r2SCAN gives Ti3Pt3GeSi2 (space group Imm2) a calculated electronic band gap of 1.11 eV.

SevenNet-l3i5 (machine-learned potential) predicts that MgCd3S2Se2 (space group R3m) has an arithmetic mean of the Voigt and Reuss shear moduli of 15.96 GPa, a Hill-averaged Young's modulus of 43.11 GPa, an elastic stiffness c11 of 73.50 GPa, an elastic stiffness c12 of 37.12 GPa, an elastic stiffness c13 of 33.03 GPa and an elastic stiffness c33 of 78.11 GPa.

HSE06 predicts that FeCu12In3 (space group P4/mmm) (ε_[100] = +1.5%, uniaxial) (remark: doubtful: the run may have ended in a false, metastable or unconverged electronic or spin state) has a density of states within about 0.4 eV of the Fermi energy of 0.257 states/eV per atom, a spin polarisation in the vicinity of the Fermi level of -14.55 % and a highest spin magnetic moment among all atomic sites of 3.053 μ_B.

MACE-MPA-0 (machine-learned potential) gives cadmium zirconate (CdZrO3) (space group R-3c) a bulk elastic modulus of 159 GPa.

HSE06 gives NbZrGe2O8 (space group P-42m) a density of states within about 0.4 eV of the Fermi energy of 0.105 states/eV per atom.

PET-OMat-S (machine-learned potential) gives CaLaCo2Si4 (space group Amm2) a cell volume per atom of 17.5 Å3/atom.

r2SCAN gives HfTi2Te6 (space group P-31m) (P-31m site ordering, fraction of unlike pairs = 67%) a density of states within about 0.4 eV of the Fermi energy of 0.427 states/eV per atom.

HSE06 gives CaCoF5 (space group C2/m) a calculated electronic band gap of 4.41 eV.